Formula & Space group & Functional & Remark & Formation enthalpy [eV atom⁻¹] \\
\hline
inverse Heusler Fe$_2$NiSi & - & RPA@PBEsol & doubtful: it includes the strain energy of another functional's geometry & -0.24 \\
HfMoSi$_2$C$_4$ & P3m1, no. 156 & LDA & doubtful: it includes the strain energy of another functional's geometry & 0.08 \\